Computed values

At the r2SCAN meta-GGA level, NiPt3S4 (P4_2/m, #84) (temperature: 300) shows a lattice thermal conductivity along c at 300 K by the Boltzmann equation in r2SCAN of 23.81 W/(m K). According to r2SCAN meta-GGA, ZnGa2GeN4 (I-4, #82) (temperature: 300) has a lattice thermal conductivity along c at 300 K by the Boltzmann equation in r2SCAN of 85.70 W/(m K). According to r2SCAN meta-GGA, HfOS (P2_13, #198) (temperature: 300) has a lattice thermal conductivity along c at 300 K by the Boltzmann equation in r2SCAN of 9.11 W/(m K). At the r2SCAN+rVV10 level, Cs4BeBi2 (R-3m, #166) (temperature: 300) shows a lattice thermal conductivity along c at 300 K by the Boltzmann equation in r2SCAN of 0.48 W/(m K).